{"compound": "MnF4", "space_group": "Pmmn", "system": "element: Li", "method": "r2SCAN+U", "average Li intercalation voltage [V]": 5.67, "specific capacity Q at full Li insertion [mAh/g]": 100}
{"compound": "Mn2CrO6", "space_group": "P-1", "system": "element: Li", "method": "r2SCAN+U", "average Li intercalation voltage [V]": 3.65, "specific capacity Q at full Li insertion [mAh/g]": 101}
{"compound": "CaNiCo3O8", "space_group": "R-3m", "system": "element: Li", "method": "r2SCAN+U", "average Li intercalation voltage [V]": 3.86, "specific capacity Q at full Li insertion [mAh/g]": 65}
{"compound": "MnGeF8", "space_group": "Imm2", "system": "element: Li", "method": "r2SCAN", "average Li intercalation voltage [V]": 5.39, "specific capacity Q at full Li insertion [mAh/g]": 94}
{"compound": "CaNiTeO6", "space_group": "P312", "system": "element: Li", "method": "r2SCAN+U", "average Li intercalation voltage [V]": 3.54, "specific capacity Q at full Li insertion [mAh/g]": 81}
{"compound": "Mn3CrO8", "space_group": "P1", "system": "element: Li", "method": "r2SCAN+U", "average Li intercalation voltage [V]": 3.69, "specific capacity Q at full Li insertion [mAh/g]": 76}
{"compound": "CoAsO4", "space_group": "I-4", "system": "element: Li", "method": "r2SCAN+U", "average Li intercalation voltage [V]": 4.44, "specific capacity Q at full Li insertion [mAh/g]": 131}
{"compound": "CoCrVO7", "space_group": "P-1", "system": "element: Li", "method": "r2SCAN+U", "average Li intercalation voltage [V]": 4.24, "specific capacity Q at full Li insertion [mAh/g]": 95}